Q: What does r²SCAN+D4 give for La2MoO6 (I-42m)?
A: The net magnetization is 0.0 μB/atom.